DD-RSH-CAM predicts that substitutional zirconium on the gallium site (ZrGa) in GaP has a d_NN(Zr–P) at q = +1 of 2.48 Å, a displacement of Zr from the lattice site in charge state +1 of 0.17 Å, a d_NN(Zr–P) at q = 0 of 2.48 Å, a displacement of Zr from the lattice site in charge state 0 of 0.13 Å, a d_NN(Zr–P) at q = -1 of 2.47 Å and a displacement of Zr from the lattice site in charge state -1 of 0.02 Å. ωB97X-D3(BJ) predicts that gaseous Ru(allyl) (name: (allyl)ruthenium) has a minimum center–ligand bond length r(Ru–C) of 2.021 Å and a longest centre–ligand distance r_max(Ru–C) of 2.069 Å. r2SCAN-D4//ωB97X-D3(BJ) predicts that gaseous MoOF⁻ (triplet, anion of: fluorooxomolybdenum) has an electronic energy of the S = 2 state relative to the S = 1 state of 0.12 eV. G0W0 from r2SCAN + r2SCAN relaxation energies gives an interstitial copper atom (Cu_i) in ordered Hf0.5Zr0.5O2 (Cmmm) (remark: a lower state may be missing; less sure for a partly filled d or f shell; the host's gap may be too narrow; not converged with the cell's size; not checked against measurements) an E(+2/+1) - E_VBM of 2.48 eV. r2SCAN+rVV10 with PBEsol's Born charges and ε∞ gives TiO2 in the rutile structure with Y on 2 of the Ti sites and 1 O site left vacant in 12 formula units (lowest-energy configuration found, relaxed to zero stress, space group P1, ideal rutile axes with a ≤ b, single domain at 0 K and constant strain) (remark: this method missed its lab check; the rutile cell can't hold a distortion that may lower it; functionals disagree on whether it's polar; the soft mode is very sensitive to the pseudopotentials; seems to include a switch that may be irreversible; the cell is polar, so this may be a frozen ferroelectric's response; undoped rutile TiO2 comes out much too soft) an effective k value along b over ±1 MV/cm of 74.0, a field-induced polarization at 1 MV/cm along the b axis, for the stiffer field polarity of 3.83 μC cm⁻², a stored energy density U under an electric field of 1 MV/cm in the less polarizable sense along b of 1.90 J/cm³, a b-axis polarization induced by a 1 MV/cm field of the softer polarity of 9.11 μC cm⁻² and an energy storage density at 1 MV/cm along b, in the softer direction of 1.88 J/cm³. transition-state theory on r2SCAN+rVV10 predicts that the reaction N-H* + HfCl4 → N-HfCl3* + HCl at a full inhibitor layer of hexafluoroacetylacetone (enol) (bound by Hhfac + NH2* → C5HO2F6* + NH3; 1.7 per nm²) on amorphous Si3N4 surface with 4.3 NH2 nm⁻² and 4.3 NH nm⁻² (1.16 nm² periodic slab, gas held at 10 Pa) (remark: not checked against measurements; its edge-sharing tetrahedra may be unusually reactive; one patch of a glass that a learned potential made; the slab has a lower form; with estimated vibrations) has an activation energy of the reaction from the adsorbed state, from the local Arrhenius slope at 250 °C of 1.72 eV, a log10(A / s⁻¹) for the reaction from the adsorbed state at 250 °C of 13.1, a log10 of the surface reaction rate constant relative to the adsorbed state, k in s⁻¹, T = 250 °C of -3.4, a log10 of the rate constant of the reverse reaction in s⁻¹ at 250 °C of 9.6 and a decadic logarithm of the reaction probability per incident molecule at 250 °C of -13.5. DFT-HSE06 gives Li and Hf co-doped wurtzite GaN (4.17% and 8.33% of cation sites, respectively) (stress-free, Ga42Hf4Li2N48 SQS supercell, one configuration) (remark: not checked against measurements) a c-axis longitudinal speed of sound under open-circuit conditions of 7.32 km/s. binary-encounter-Bethe (BEB) theory on Hartree-Fock orbitals with an ωB97M-V threshold gives gaseous AlCl2Br (name: bromodichloroaluminium) (remark: not checked against measurements) a total ionization cross section at an incident electron energy of 12 eV of 0.0904 Å², a total ionization cross section at an incident electron energy of 15 eV of 1.43 Å², a total ionization cross section at an incident electron energy of 20 eV of 4.70 Å², a total ionization cross section at an incident electron energy of 30 eV of 8.72 Å², a total ionization cross section at an incident electron energy of 50 eV of 11.7 Å² and a total ionization cross section at an incident electron energy of 70 eV of 12.1 Å². r2SCAN + T-matrix and Boltzmann transport gives an interstitial magnesium atom (Mg_i) in zincblende BP (+2 charge state, 1 × 10²⁰ defects per cm³, at 300 K within the relaxation time approximation, excluding scattering by free carriers) (remark: this method missed its lab check on dopants that give free carriers) a phonon frequency at 50% cumulative lattice thermal conductivity of 3.9 THz and a cutoff phonon mean free path for 50% accumulation of κ_lat of 850 nm. r2SCAN on HSE06 geometries gives the vacancy-nitrogen pair (VAl–NO) in sapphire (Al2O3) (charge -1, spin 1/2, about C1 symmetry, nucleus: Al with 5 O at 1.76 to 2.10 Å and 1 N at 2.01 Å, 2.01 Å from the atom with the most spin) (remark: the isotropic part lacks core polarization) an isotropic ²⁷Al HFCC of -22.3 MHz and an axial part b of the aluminum-27 hyperfine interaction (A∥ = A_iso + 2b) of 0.66 MHz. RPBE ΔSCF on r2SCAN+rVV10 geometries predicts that a C atom (in C8H13Pt; bonded to H, 2 C and Pt; one of 4 alike) of reacted Pt(MeCp)Me3 (split into C8H13Pt (on Si) and CH3 (on Si)) on bare NiSi(010), in the setting Pnma, whose b is the shortest axis (coverage 0.89 per nm²) (remark: not checked against measurements; the thin slab distorts; the surface is metastable, as it has a lower form; other products may be lower; the hole is probably overscreened in this small cell; a charge-transfer final state, so the main line may lie higher) has a core-level C 1s binding-energy shift (relative to C bonded to H, 2 C and Pt in gaseous Pt(MeCp)Me3, 1.43, 1.43 and 2.33 Å from its heavy neighbours, after adding the adsorbate-free surface's work function) of -0.70 eV. HSE06 ΔSCF on r2SCAN geometries gives a Ga atom (neighbours O at 1.82, 1.84, 1.89 and 2.02 Å; nearest metal Ga at 2.77 Å; 2.45 Å from the defect) at an O vacancy (charge +2; the missing O was bonded to 3 Ga; nearest metals Ga at 2.4 Å, Ga at 2.4 Å, Ga at 3.0 Å, Ga at 3.2 Å and Ga at 3.5 Å) in amorphous Ga2O3 (remark: not checked against measurements; a learned potential made the glass; includes a lasting rearrangement of the glass; without the cell's charged background, about 0.2 eV higher per unit of positive charge) a gallium 2p core-level binding energy minus its mean value in the film without defects of 0.85 eV. non-spin-polarized r2SCAN+rVV10//rev-vdW-DF2 predicts that breakdown of CH3C(CH)CH2 already adsorbed on copper (111) into CH3CCH* and CH2* (remark: the same calculation in rev-vdW-DF2 missed its lab check; these minima needn't be the lowest) has a forward barrier height from the neighbouring reactant-side minimum to the transition state of 1.516 eV and an intrinsic reverse barrier from the local minimum adjoining the transition state on the product side of 0.242 eV. r2SCAN with HSE06 band edges predicts that an interstitial tungsten atom (W_i) in HfO2 (Pca21) (remark: a lower state may be missing; spin-orbit coupling matters here, and is left out; less sure for a partly filled d or f shell; the host's gap may be too narrow) has an E(+2/+1) - E_VBM of 3.67 eV, an E_CBM - E(+2/+1) of 2.42 eV, an E(+1/0) - E_VBM of 4.27 eV and an E_CBM - E(+1/0) of 1.81 eV. PBEsol ΔSCF on r2SCAN+rVV10 geometries predicts that a C atom (in C2H6NSi; bonded to 3 H and N) of the adsorbed product of the step O-SiH(NMe2)2* → O-SiH(NMeCH2)* + HNMe2 (earlier: SiH(NMe2)3 binds at O-H and loses NMe2 as HNMe2) on α-cristobalite SiO2 (101) with silanol number α_OH = 4.9 nm⁻² (single silanols) (surface concentration Γ = 0.61 nm⁻²) (remark: its lab check passed, but had no case like this; the product may have lower forms) has a BE(C 1s) relative to E_vac of the surface prior to adsorption (single-line experimental calibration) of 291.35 eV. DFT (LDA) predicts that wz-AlN with a cation-site Sc concentration of 25% ((0001) film, in-plane biaxial strain +1%, a single quasi-random Al36Sc12N48 configuration, best (lowest) unconstrained path found for reversing P in 48 f.u.) (remark: not checked against measurements) has a ΔE_sw (switching barrier) of 69.2 meV per formula unit. transition-state theory on r2SCAN+rVV10 gives one He atom on free-standing graphene with a divacancy whose 4 rim atoms are replaced by O (remark: not checked against measurements; rough, by a factor of ten or more; no tunnelling) a log10 of the number of permeation-barrier crossings per pore per second from feed gas at 1 bar and 25 °C of -16.2, a base-10 logarithm of the per-pore translocation prefactor in s⁻¹ from the gas phase at 1 bar and 25 °C of 5.7, a log10 of the number of permeation-barrier crossings per pore per second from feed gas at 1 bar and 400 °C of -3.5 and a base-10 logarithm of the per-pore translocation prefactor in s⁻¹ from the gas phase at 1 bar and 400 °C of 6.2. LAK on r2SCAN geometries predicts that an O atom (bonded to 4 In; 2.99 Å from the defect) at an O vacancy holding one H (charge -1; as H on metal; the missing O was bonded to 2 In and 1 Ga; nearest metals In at 1.7 Å, In at 1.8 Å, In at 2.1 Å, In at 3.0 Å and In at 3.6 Å) in amorphous oxide with a metal composition of In:Ga:Zn = 4:1:1 (remark: such values missed their lab check; a learned potential made the glass; it may ionize in a larger cell; metals trap two of the electrons, and in HSE06 such forms are almost never as stable as charge +1) has a nuclear quadrupole coupling constant C_Q of ¹⁷O of 1.95 MHz. ωB97M-V/SMD//B3LYP-D4 with no outer waters predicts that the aqueous conversion of [Zn(C2H2O2S)(H2O)4] (octahedral, singlet, ligand bound by 1 carboxyl O and 1 thiol S) to [Zn(C2H2O2S)(H2O)2] (tetrahedral, singlet, ligand bound by 1 carboxyl O and 1 thiol S) (balanced by liquid water; ligand, in any protonation state: thioglycolate) (remark: not checked against measurements) has a ΔG° at 25 °C of -8.3 kJ/mol. DFT-r2SCAN gives an O atom (bonded to 2 In and 2 Zn; 3.62 Å from the defect) at interstitial H (charge -1; as a hydroxyl; nearest metals Zn at 2.4 Å, Zn at 2.6 Å, Ga at 2.7 Å, In at 2.8 Å and In at 2.8 Å) in amorphous oxide with a metal composition of In:Ga:Zn = 4:2:3 (remark: not checked against measurements; a learned potential made the glass; metals trap two of the electrons, and in HSE06 such forms are almost never as stable as charge +1; without the cell's charged background, about 0.2 eV higher per unit of positive charge; with the core hole its sign may differ) an initial-state oxygen 1s core-electron binding energy minus its mean value in the film without defects of -0.07 eV and an initial-state O 1s core-level binding energy shift relative to the same atom in the defect-free structure of -0.01 eV. HSE06 + transition-state theory with r2SCAN prefactors predicts that H interstitial in amorphous In-Ga-Zn-O (In:Ga:Zn = 2:1:2) (S6 (161-atom structural model)) (remark: a learned potential made the glass; the activation energy is too high, to judge by measurements) has an E_a(D) of the defect (q = +1, 100–400 °C) of 1.33 eV and a lg(D_0 / cm² s⁻¹), charge state +1, Arrhenius fit over 100–400 °C of -1.5. TASK predicts that Mg_Ga defect near the interface between amorphous Al2O3 and the amorphous InGaZnO4 beneath it (2.3 Å into the a-InGaZnO4 from interface 1) (remark: one site in one model; a metastable level in HSE06; the glass itself may hold the carrier; includes a wider rearrangement of the stack; the same calculation in HSE06 missed its lab check) has a trap energy E_T − E_V for the +1/0 transition, with respect to the a-InGaZnO4 valence band of 0.68 eV. ωB97M-V//ωB97X-D3(BJ) predicts that gaseous InMe2(dmp) (name: (3-dimethylaminopropyl)dimethylindium (DADI)) (remark: not checked against measurements; the ion is at best metastable; a dipole-bound anion wouldn't show in this basis) has an adiabatic electron affinity including structural rearrangement of the anion of -0.41 eV. r2SCAN on r2SCAN+rVV10 geometries gives a C atom (bonded to 2 H and C, and to 3 Mo of the surface) of intact adsorbed C2H4 on clean Mo(110) surface (surface concentration Γ = 0.89 nm⁻²) (remark: at best metastable, as a reacted form is lower) an initial-state Bader charge of C (no core hole) of -0.52 e, a q_Bader(C) with the core hole (hole charge included) of -1.23 e and a Bader electron gain ΔN of the adsorbate in response to core ionization (overestimates the transferred charge) of 0.71. DFT-HSE06 predicts that a gallium dangling bond back-bonded to three nitrogen atoms near the interface of Al2O3 with the (0001) surface of Al0.25Ga0.75N (distance from interface 1 0.8 Å, within Al0.25Ga0.75N, (0001) Ga-face in contact with Al2O3) (remark: one site in one model; this method failed its lab check on Si and SiC) has an effective correlation energy U for defect charge q = 0 of 0.42 eV. DFT-r2SCAN gives zinc blende GaN with Sc on 25% of the cation sites (stress-free, one quasi-random Ga36Sc12N48 cell) (remark: not checked against measurements) an E − E_wz of 35.2 meV per formula unit. r2SCAN+rVV10//rev-vdW-DF2 predicts that IrF6 on Zn/Ir(111) at an Zn precoverage of 15.5 atoms/nm² (1.03 nm² of surface per periodic cell) (remark: the same calculation in rev-vdW-DF2 missed its lab check on clean surfaces; it binds differently on the clean surface) has a change in adsorbate binding energy from the clean surface (positive = weakened, negative = strengthened) of -1.52 eV. r2SCAN+rVV10 predicts that one NH3 molecule in porous carbon-doped oxide (SiCOH) with a methyl-to-silicon ratio of 2:3 (Si27C18O45H54 supercell) (at rest in the lowest-energy site of one cell, centered 2.71 Å from the nearest atom of the pristine glass, shortest H–H contact 2.30 Å) (remark: the glass is a bond-switching model) has a molecular Bader charge of 0.00 e, a greatest distance between bonded atoms of the molecule of 1.021 Å, a maximum host-atom displacement of 0.21 Å and a glass strain energy of 0.02 eV. PBE0-D3(BJ)//ωB97X-D3(BJ) gives the gas-phase dissociation ReO3(OH) → ReO3 + OH (remark: not checked against measurements) a bond dissociation energy (BDE) at 0 K of 4.56 eV. r2SCAN+rVV10 gives B4 Ga0.75Sc0.25N with 4.17% cation deficiency and 4.17% nitrogen deficiency in the form of charge-compensating vacancies (zero pressure, single Ga34Sc12N46 SQS realization, uniform (no nucleation or domain walls) switching through the layered hexagonal structure) (remark: this method missed its lab check; includes an atom's hop to another site; real films switch at far lower fields) an intrinsic coercive field for forward switching, from the steepest slope of the energy path of 31.5 MV/cm and an intrinsic E_c from the steepest slope of the path (backward) of 31.3 MV/cm. r2SCAN (VASP) predicts that Pd on Sc's site at the coherent twin boundary on (111) in Al3Sc (Pm-3m) (a mirror twin) has a relaxation volume far from the fault of -2.1 Å^3. r2SCAN + Boltzmann transport with a constant mean free path gives LiIrSn4 (I4/mcm) (r2SCAN structure) (remark: not checked against measurements) a Δρ_⊥/ρ_0 (orbital, averaged over three axes, Bλ = 100 T·nm) of 6.1 %, a Δρ_⊥/ρ_0 (orbital, averaged over three axes, Bλ = 1000 T·nm) of 180 %, an orbital magnetoresistance with field parallel to current (average of three axes, B times mean free path = 100 T nm) of 3.0 % and an orbital magnetoresistance with field parallel to current (average of three axes, B times mean free path = 1000 T nm) of 35 %.